DFT results

MnPbTeO₆ (P312) by PBEsol (remark: not the ground state) => c44 42.97 GPa, largest atomic spin magnetic moment 2.471 μB, ν_VRH 0.302, polycrystalline P-wave velocity 5.107 km/s, aggregate shear-wave velocity VS 2.718 km/s, elastic-constant Debye temperature TD 379.8 K